DFT results

| Formula | Space group | System | Theory | Lowest optical phonon at the zone centre (negative if imaginary) [cm⁻¹] |
|---|---|---|---|---|
| CaLa<sub>2</sub>Sc | P-3m1 | - | optB88-vdW | 37.45 |
| ordered Si<sub>0.5</sub>Sn<sub>0.5</sub> | Pmma | -3.6% biaxial strain in the (100) plane, other dimensions held | vdW-DF-C09 | -40.49 |
| HfPtSi | Pnma | - | PET-MAD-S 1.6 (machine-learned potential) | 69.92 |
| YCl<sub>3</sub> | - | atomically thin sheet | DFT-PBE | 49.06 |